Computed values

Formula; Symmetry; System; Theory; Remark; Result
Y4ON3; Pm-3m; -; r2SCAN+rVV10; -; "density 6.01 g/cm³; cohesive energy 6.70 eV/atom; states at Fermi level 0.153 per eV per atom"
NaLuTe2; Fd-3m, #227; -; DFT (r2SCAN); -; net moment 0.00 μB/atom
TlBO3; Cmcm; -; r2SCAN+rVV10; -; "density 7.37 g/cm³; energy above competing phases 56 meV/atom; cohesive energy 5.14 eV/atom"
Th3CO3Se; R3m; -; r2SCAN+rVV10; -; "density 9.39 g/cm³; energy above competing phases 80 meV/atom; cohesive energy 7.65 eV/atom"
Lu2OF4; Pmma, #51; ion: Sb3+; r2SCAN with spin-orbit coupling, ΔSCF; -; Stokes shift of Sb³⁺ 1.69 eV
4H-SiC, doped with 10^20.5 cm⁻³ Al, grown at 2200 °C with anion share 1 and 10^−1 bar of hydrogen, annealed at 1200 °C; -; -; VASP (PBEsol with hybrid band edges); hydrogen from H2 or its compound with the anion, whichever gives it the lower chemical potential; "log10 of the holes per cm³ 18.20; acceptor level 0.354 eV; log10 of the solubility per cm³ 20.36; supersaturation 0.116 eV"
(10-14) La2NS surface; R-3m, #166; -; DFT (r2SCAN); -; work function 1.86 eV
(01-12) delafossite AgInO2 surface; R-3m, #166; -; HSE06, with the vacuum from r2SCAN+rVV10; -; "ionisation energy by HSE06 6.20 eV; electron affinity by HSE06 4.64 eV"